First-principles data

one-shot HSE06 on r2SCAN+rVV10 orbitals and geometries predicts that a free-standing (111) slab of monoclinic (P21/c) ZrO₂ with 3 cation layers (with 4 × (O replaced by 2 F) on each face per 49 Å² cell) (remark: not checked against measurements) has a specific surface energy (mean of both faces, relative to the crystal and free HF and H2O at 0 K) of -0.75 J/m^2, an energy with respect to the bulk monoclinic (P21/c) phase and isolated HF and H₂O molecules at 0 K of -387.4 meV per cation, a reaction energy ΔEr of the pristine film with HF, releasing H₂O, per O replaced by 2 F (negative if favourable) of -1.528 eV and a ΔIP vs. bare film (bulk VBM reference, mean of both surfaces) of 2.37 eV.
PBEsol on r2SCAN+rVV10 geometries predicts that a freestanding HfO₂ membrane with (001) faces and 6 cation layers, derived from the polar oIII polymorph (Pca2_1) (polar axis c, at +3% biaxial strain, with 1 × (OH⁻ added on the positive face and H⁺ added on the negative face) per 28 Å² cell) (remark: not checked against measurements) has a specific surface energy (mean of both faces, relative to the equally strained crystal and free H2O at 0 K) of 1.22 J/m^2, an energy relative to the bulk monoclinic (P21/c) phase without strain and free H2O at 0 K of 492.3 meV per cation and an excess energy of the equally strained parent bulk over the zero-strain bulk monoclinic polymorph (P21/c) of 139.6 meV per cation.
r2SCAN+rVV10 gives a free-standing (100) film of 3 cation layers cut from antipolar orthorhombic (Pbca) Hf0.5Zr0.5O2 (indexed on a 10.0 × 5.2 × 5.1 Å cell, Hf and Zr in alternate planes, bare) (remark: not checked against measurements; it may have no barrier to the lower form; only metastable) a specific surface energy (mean of both faces) of 2.51 J/m^2, a relative energy with the bulk monoclinic (P21/c) phase set to zero of 1407.5 meV per cation, an E − E_min (E_min: lowest energy found for this film) of 401 meV per cation and an absolute difference in E_vac between the top and bottom surfaces of 0.22 eV.